Computed values

| crystal | space group | case | functional | remark | result |
|---|---|---|---|---|---|
| Co-Pt-Cu compound CoPtCu₅ | Cm | (010) surface, 6.5 Å thick | DFT (PBEsol) | - | average DOS within approximately ±0.2 eV of the Fermi level 0.752 states/eV per atom; degree of spin polarisation around EF -44.43 %; highest spin magnetic moment among all atomic sites 1.728 μ_B |
| Ta₃CN₂ | Amm2 | (010) surface, 4.5 Å thick | WC | - | average DOS within approximately ±0.2 eV of the Fermi level 1.005 states/eV per atom |
| L11 NiCu | - | (112̄0) surface, 6.2 Å thick | DFT (PBE) | - | average DOS within approximately ±0.2 eV of the Fermi level 1.236 states/eV per atom |
| bcc iron | Im3̄m | (110) surface, 9.9 Å thick | DFT (r2SCAN) | - | average DOS within approximately ±0.2 eV of the Fermi level 0.950 states/eV per atom; degree of spin polarisation around EF -72.02 %; highest spin magnetic moment among all atomic sites 2.951 μ_B |
| Ca-Cu compound Ca₂Cu | Pnma | (010) surface, 4.1 Å thick | DFT (r2SCAN) | - | average DOS within approximately ±0.2 eV of the Fermi level 0.736 states/eV per atom |
| alpha-titanium trichloride | - | - | PBE+D3(BJ) | - | average DOS within approximately ±0.2 eV of the Fermi level 0.663 states/eV per atom; degree of spin polarisation around EF 99.98 %; highest spin magnetic moment among all atomic sites 0.739 μ_B |
| rhenium cobalt phosphide ReCoP | Pnma | (010) surface, 7.6 Å thick | DFT (LDA) | - | average DOS within approximately ±0.2 eV of the Fermi level 0.948 states/eV per atom |
| indium gallium antimonide InGaSb₂ | Cm | (010) surface, 11.4 Å thick | DFT (LDA) | doubtful | average DOS within approximately ±0.2 eV of the Fermi level 0.424 states/eV per atom |
| Ti | - | (0001) film, about 9 Å thick, with Ta for the outermost Ti | DFT (PBEsol) | - | average DOS within approximately ±0.2 eV of the Fermi level 1.743 states/eV per atom |
| Cu-Sn compound Cu₃Sn | P6₃/mmc | (0001) surface, 6.4 Å thick | DFT (PBE) | - | average DOS within approximately ±0.2 eV of the Fermi level 0.388 states/eV per atom |
| Ti₂SiGe₃ | C2 | (100) surface, 4.3 Å thick | DFT (PBEsol) | - | average DOS within approximately ±0.2 eV of the Fermi level 0.791 states/eV per atom |
| tetragonal zirconium trialuminide | - | (100) surface, 10.0 Å thick | DFT (PBE) | - | average DOS within approximately ±0.2 eV of the Fermi level 0.431 states/eV per atom |